{"formula": "DyNiSn", "sg": "Pnma", "case": "(201) surface, no spin", "xc": "DFT (r2SCAN)", "electron work function [eV]": 3.58}
{"formula": "Al31Sn", "sg": "Pm-3m", "case": "(211) surface plane", "xc": "DFT (r2SCAN)", "E_surf [J/m^2]": 0.96}